{"compound": "MoIr3", "space_group": "P6_3/mmc", "system": "(10-13) surface", "method": "r2SCAN meta-GGA", "surface formation energy [J/m^2]": 3.08}
{"compound": "Zr4CuSi", "space_group": "P4/mcc", "system": "(102) surface", "method": "r2SCAN meta-GGA", "surface formation energy [J/m^2]": 1.98}
{"compound": "VS2I2", "space_group": "P-1", "system": "(1-12) surface", "method": "r2SCAN+D4", "surface formation energy [J/m^2]": 0.15}
{"compound": "Ta6ReAu", "space_group": "Pm-3", "system": "(321) surface", "method": "r2SCAN+rVV10", "surface formation energy [J/m^2]": 3.30}
{"compound": "Mn2Ti3O8", "space_group": "C2/m", "system": "(40-1) surface", "method": "r2SCAN meta-GGA", "surface formation energy [J/m^2]": 0.89}
{"compound": "Li2BaMg(PO4)2", "space_group": "P-3", "system": "(01-12) surface", "method": "r2SCAN meta-GGA", "surface formation energy [J/m^2]": 0.84}
{"compound": "Ir2BeSi", "space_group": "Fm-3m", "system": "(100) surface", "method": "r2SCAN meta-GGA", "surface formation energy [J/m^2]": 1.91}
{"compound": "Y2Ir3Si5", "space_group": "Ibam", "system": "(101) surface", "method": "r2SCAN meta-GGA", "surface formation energy [J/m^2]": 1.53}
{"compound": "Mo3Zn2N", "space_group": "P4_132", "system": "(110) surface", "method": "r2SCAN+rVV10", "surface formation energy [J/m^2]": 2.61}
{"compound": "Tc3Fe13", "space_group": "Amm2", "system": "(100) surface", "method": "r2SCAN meta-GGA", "surface formation energy [J/m^2]": 2.60}
{"compound": "Mg8Ga16Si8SbAs31", "space_group": "Cm", "system": "(221) surface", "method": "r2SCAN meta-GGA", "surface formation energy [J/m^2]": 0.71}
{"compound": "Ir8As23Se", "space_group": "Pm", "system": "(011) surface", "method": "r2SCAN meta-GGA", "surface formation energy [J/m^2]": 1.27}
{"compound": "MgHg2", "space_group": "I4/mmm", "system": "(211) surface", "method": "DFT (PBEsol)", "surface formation energy [J/m^2]": 0.59}
{"compound": "Ga3AlN4", "space_group": "Pmn2_1", "system": "(110) surface", "method": "r2SCAN meta-GGA", "surface formation energy [J/m^2]": 1.98}
{"compound": "Zr3Bi", "space_group": "I-4", "system": "(112) surface", "method": "r2SCAN meta-GGA", "surface formation energy [J/m^2]": 1.39}
{"compound": "Bi2TeSe5", "space_group": "Cmcm", "system": "(010) surface", "method": "r2SCAN+rVV10", "surface formation energy [J/m^2]": 0.18}
{"compound": "Zr4Mo7TeO32", "space_group": "P1", "system": "(111) surface", "method": "r2SCAN meta-GGA", "remark": "perhaps lowered by a distortion", "surface formation energy [J/m^2]": 0.78}
{"compound": "Ir3Si2", "space_group": "P-3m1", "system": "(01-11) surface", "method": "r2SCAN meta-GGA", "surface formation energy [J/m^2]": 2.15}
{"compound": "Ni4GaGe3", "space_group": "Cm", "system": "(510) surface, no spin", "method": "r2SCAN meta-GGA", "surface formation energy [J/m^2]": 1.43}
{"compound": "Cs12PdIr3F28", "space_group": "Immm", "system": "(110) surface", "method": "r2SCAN meta-GGA", "remark": "may be polar", "surface formation energy [J/m^2]": 0.28}
{"compound": "ZrTi2Ga5", "space_group": "P4/mbm", "system": "(100) surface", "method": "r2SCAN+rVV10", "surface formation energy [J/m^2]": 1.73}
{"compound": "Ni7BeSi16", "space_group": "Fm-3m", "system": "(110) surface, no spin", "method": "r2SCAN meta-GGA", "surface formation energy [J/m^2]": 1.20}
{"compound": "SrLaO2(O2)", "space_group": "Cm", "system": "(010) surface", "method": "r2SCAN+rVV10", "surface formation energy [J/m^2]": 0.89}
{"compound": "MgSO4·H2O", "space_group": "C2/c", "system": "(010) surface", "method": "r2SCAN+rVV10", "surface formation energy [J/m^2]": 0.82}